First-principles data

formula, system, method, remark, "isotropic HFCC (69Ga) of the atom with the largest spin population, charge state 0 [MHz]"
near-interface V_As in a pseudomorphic Al0.25Ga0.75As/GaAs(001) heterostructure, "0.7 Å into the GaAs from interface 1, at a site bonded to 4 Ga", HSE06, one site in one model; this method missed its lab check, 1862.4